HSE06@PBE run on Mg2Se2SnTe (P3m1), at 1.5 GPa finished: theoretical minimum vertical band gap = 1.565 eV
vdW-DF2 run on O5SiW (I4mm), at 6 GPa finished: theoretical minimum vertical band gap = 1.767 eV
HSE06@PBE run on In4Se3S (P3m1) finished: theoretical minimum vertical band gap = 1.014 eV
DFT (LDA) run on O8Ti3Zr (P-4m2), at 4 GPa finished: theoretical minimum vertical band gap = 2.157 eV
GW (G₀W₀@PBE) run on CuLaOS (P4/nmm) finished: theoretical minimum vertical band gap = 2.499 eV [observed: band gap = 3.1 eV (298 K)]
hybrid DFT (HSE06) run on O6Sr2TiZr (P4mm), on the lattice of Ba2ZrTiO6 finished: theoretical minimum vertical band gap = 4.157 eV
DFT (PBE) run on Ge5Si9 (Cm), +3.6% shear strain between [001] and [010] finished: theoretical minimum vertical band gap = 0.978 eV
GW (G₀W₀@PBEsol) run on Sr2BN2Br (R-3m) finished: theoretical minimum vertical band gap = 4.472 eV